{"compound": "CdS", "space_group": "R3m", "system": "(11-20) surface, 8.2 Å film", "method": "DFT-PBEsol", "surface energy [J/m2]": 0.40}
{"compound": "Ta6Nb5", "space_group": "C2/m", "system": "(001) surface, 6.2 Å film", "method": "hybrid DFT (HSE06)", "remark": "doubtful: it includes the strain energy of another functional's geometry", "surface energy [J/m2]": 2.85}
{"compound": "BaRhPd2Ga4", "space_group": "R-3m", "system": "(11-20) surface, 4.2 Å film", "method": "DFT-PBEsol", "surface energy [J/m2]": 1.07}
{"compound": "La2Rh2Pd(100) slab", "space_group": "Immm, orthorhombic", "system": "thickness t = 4.6 Å", "method": "DFT-PBEsol", "surface energy [J/m2]": 1.24}
{"compound": "CsHg2GaSe4(001) slab", "space_group": "I222, orthorhombic", "system": "thickness t = 13.7 Å", "method": "DFT-PBEsol", "surface energy [J/m2]": 0.13}
{"compound": "PdCu3(0001) slab", "space_group": "P6_3/mmc, hexagonal", "system": "thickness t = 8.4 Å", "method": "HISS", "remark": "doubtful: it includes the strain energy of another functional's geometry", "surface energy [J/m2]": 1.33}
{"compound": "GdNiAl", "space_group": "P-62m", "system": "(10-10) surface, 11.8 Å film", "method": "DFT-PBEsol", "surface energy [J/m2]": 1.57}
{"compound": "LaNiSi2(11-20) slab", "space_group": "R-3m, rhombohedral", "system": "thickness t = 7.8 Å", "method": "AM05", "remark": "doubtful: it includes the strain energy of another functional's geometry", "surface energy [J/m2]": 1.42}
{"compound": "ordered CdS0.6Te0.4(11-20) slab", "space_group": "R3m, rhombohedral", "system": "thickness t = 6.4 Å", "method": "DFT (r2SCAN)", "surface energy [J/m2]": 0.33}
{"compound": "NbPd", "space_group": "C2/m", "system": "(100) surface, 4.5 Å film", "method": "PET-MAD-S 1.6 (machine-learned potential)", "surface energy [J/m2]": 2.12}
{"compound": "La2RhPtP2(11-20) slab", "space_group": "P-6m2, hexagonal", "system": "thickness t = 4.1 Å", "method": "r²SCAN+D3(BJ)", "surface energy [J/m2]": 1.59}
{"compound": "MoPt2(100) slab", "space_group": "Immm, orthorhombic", "system": "thickness t = 8.2 Å", "method": "DFT (r2SCAN)", "surface energy [J/m2]": 2.51}
{"compound": "zircon-type lutetium orthovanadate(100) slab", "space_group": "I4_1/amd, tetragonal", "system": "thickness t = 7.0 Å", "method": "DFT (r2SCAN)", "surface energy [J/m2]": 0.67}
{"compound": "YMnGe(001) slab", "space_group": "P4/nmm, tetragonal", "system": "thickness t = 14.3 Å", "method": "hybrid DFT (HSE06)", "remark": "doubtful: it includes the strain energy of another functional's geometry", "surface energy [J/m2]": 0.90}
{"compound": "MgSn2(100) slab", "space_group": "C2/m, monoclinic", "system": "thickness t = 9.5 Å", "method": "BLYP", "remark": "doubtful: it includes the strain energy of another functional's geometry", "surface energy [J/m2]": 0.15}
{"compound": "alpha-cristobalite germanium dioxide(100) slab", "system": "thickness t = 7.5 Å", "method": "PBEsol+D3(BJ)", "remark": "doubtful: it includes the strain energy of another functional's geometry", "surface energy [J/m2]": 0.33}